First-principles data

r2SCAN meta-GGA run on La3NbO7 (space group No. 63), neutral Nb vacancy, 44 atoms per supercell finished: mean outward shift of the defect site's first shell of neighbours = 0.235 Å, largest shift of a host atom = 0.303 Å
r2SCAN meta-GGA run on YIn3N4 (space group Pm-3m), neutral In vacancy, 32-atom cell finished: mean outward shift of the defect site's first shell of neighbours = 0.191 Å, largest shift of a host atom = 0.202 Å
r2SCAN meta-GGA run on Au3Ag2In (space group No. 187), neutral In vacancy, 24 atoms per supercell finished: mean outward shift of the defect site's first shell of neighbours = -0.030 Å, largest shift of a host atom = 0.062 Å
HSE06 hybrid DFT run on Cd5HgS3Se3 (space group No. 8), neutral Hg-on-Cd antisite defect (site 2 of 5), 36 atoms per supercell finished: mean outward shift of the defect site's first shell of neighbours = 0.014 Å, largest shift of a host atom = 0.021 Å
r2SCAN meta-GGA run on La3ScO6 (space group No. 148), neutral Sc vacancy (site 1 of 2), 40 atoms per supercell finished: mean outward shift of the defect site's first shell of neighbours = 0.267 Å, largest shift of a host atom = 0.268 Å
r2SCAN meta-GGA run on Mg2IrSi2 (space group P4/mbm), neutral Ir vacancy, 40-atom cell finished: mean outward shift of the defect site's first shell of neighbours = -0.044 Å, largest shift of a host atom = 0.113 Å
r2SCAN meta-GGA run on NaAg3ZrSe4 (space group No. 215), neutral Se vacancy, 36 atoms per supercell finished: mean outward shift of the defect site's first shell of neighbours = -0.511 Å, largest shift of a host atom = 0.992 Å
r2SCAN meta-GGA run on Nb5Ga2Sb (space group No. 140), neutral Nb-on-Sb antisite defect, 32 atoms per supercell finished: mean outward shift of the defect site's first shell of neighbours = -0.038 Å, largest shift of a host atom = 0.059 Å
DFT (PBEsol) run on SnGeSi14 (space group No. 1), neutral Si vacancy (site 11 of 14), 48 atoms per supercell finished: mean outward shift of the defect site's first shell of neighbours = -0.496 Å, largest shift of a host atom = 1.315 Å
HSE06 hybrid DFT run on Na2Te3Mo3O16 (space group No. 5), neutral O vacancy (site 3 of 8), 24 atoms per supercell finished: mean outward shift of the defect site's first shell of neighbours = 0.192 Å, largest shift of a host atom = 1.465 Å
r2SCAN meta-GGA run on Ti3TaN (space group Pm-3m), neutral Ta vacancy, 40-atom cell finished: mean outward shift of the defect site's first shell of neighbours = 0.048 Å, largest shift of a host atom = 0.050 Å
r2SCAN meta-GGA run on In2Ga4AlSb7 (space group Imm2), neutral Ga-on-In antisite, 28-atom cell finished: mean outward shift of the defect site's first shell of neighbours = -0.134 Å, largest shift of a host atom = 0.154 Å
r2SCAN meta-GGA run on Sr3NbTi2O9 (space group No. 164), neutral O vacancy (next to 2 Ti), 30 atoms per supercell finished: mean outward shift of the defect site's first shell of neighbours = 0.037 Å, largest shift of a host atom = 0.190 Å
DFT (PBEsol) run on V2Pd9Bi (space group No. 123), neutral Pd vacancy (site 3 of 4), 24 atoms per supercell finished: mean outward shift of the defect site's first shell of neighbours = -0.074 Å, largest shift of a host atom = 0.126 Å
r2SCAN meta-GGA run on Ba3Ru2O7 (space group I4/mmm), neutral Ba vacancy (9-fold site), 24-atom cell finished: mean outward shift of the defect site's first shell of neighbours = 0.046 Å, largest shift of a host atom = 0.124 Å
r2SCAN meta-GGA run on Sc2Te (space group No. 139), neutral Sc-on-Te antisite defect, 30 atoms per supercell finished: mean outward shift of the defect site's first shell of neighbours = 0.008 Å, largest shift of a host atom = 0.067 Å